crystal & space group & functional & volume [Å³/atom] \\
\hline
Pd6Cu5In & Cmmm & r2SCAN & 13.9 \\
Hf4C2BiAs & P-6m2 & r2SCAN & 17.0 \\
Na2CuCdF6 & P21/c & r2SCAN+U & 12.7 \\
Ti3NiSi3 & C2/m & r2SCAN & 14.1 \\